First-principles data

compound & system & method & remark & result \\
\hline
amorphous indium gallium oxide with an atomic In:Ga ratio of 1:5 & Ga atom (bonded to 5 O; 3.30 Å from the defect) at an O vacancy holding one H (charge -1; as H on metal; the missing O was bonded to 3 Ga; nearest metals Ga at 1.8 Å, Ga at 1.8 Å, Ga at 2.0 Å, Ga at 3.3 Å and Ga at 3.6 Å) & LAK on r2SCAN geometries & such values missed their lab check; a learned potential made the glass; metals trap two of the electrons, and in HSE06 such forms are almost never as stable as charge +1 & quadrupole coupling C_Q of ⁷¹Ga 7.7 MHz \\
amorphous Ga-Zn oxide (Ga:Zn = 5:1) & Ga atom (bonded to 4 O at 1.81 to 1.86 Å), defect-free, quenched sample 3 & r2SCAN & such values missed their lab check; a learned potential made the glass & quadrupole coupling C_Q of ⁷¹Ga 12.9 MHz; field-gradient asymmetry η 0.22 \\
amorphous gallium zinc oxide with an atomic Ga:Zn ratio of 1:1 & Ga atom (bonded to 4 O; 3.66 Å from the defect) at an O vacancy holding one H (charge -1; as H on metal; the missing O was bonded to 2 Ga and 1 Zn; nearest metals Ga at 1.2 Å, Ga at 1.8 Å, Zn at 2.1 Å, Ga at 3.4 Å and Ga at 3.7 Å) & r2SCAN & such values missed their lab check; a learned potential made the glass; metals trap two of the electrons & quadrupole coupling C_Q of ⁷¹Ga -20.2 MHz; field-gradient asymmetry η 0.55 \\
amorphous Ga$_2$O$_3$ (a-Ga$_2$O$_3$) & Ga atom (bonded to 4 O; 3.40 Å from the defect) at interstitial H (charge +1; as a hydroxyl; nearest metals Ga at 2.5 Å, Ga at 2.5 Å, Ga at 2.8 Å, Ga at 2.9 Å and Ga at 3.2 Å) & LAK on r2SCAN geometries & such values missed their lab check; a learned potential made the glass; includes a lasting rearrangement of the glass & quadrupole coupling C_Q of ⁷¹Ga -17.3 MHz \\
amorphous gallium zinc oxide with an atomic Ga:Zn ratio of 2:1 & Ga atom (neighbours O at 1.90, 1.91, 1.98 and 1.98 Å; H at 1.59 Å; nearest metal Ga at 2.89 Å; 1.59 Å from the defect) at interstitial H (charge -1; as H on metal; nearest metals Ga at 1.6 Å, Ga at 2.5 Å, Zn at 2.6 Å, Ga at 2.9 Å and Ga at 3.1 Å) & LAK on r2SCAN geometries & such values missed their lab check; a learned potential made the glass; usually not the lowest form at this charge & quadrupole coupling C_Q of ⁷¹Ga -21.8 MHz; field-gradient asymmetry η 0.61 \\